Simulation summary

According to r²SCAN, hexagonal Sr2Zn3Al [P-6m2] has a product of resistivity and electron mean free path along the c direction of 16.44 10⁻¹⁶ Ω m².
At the r²SCAN level, tetragonal LaNi2P2 [I4/mmm] shows a product of resistivity and electron mean free path along the c direction of 12.96 10⁻¹⁶ Ω m².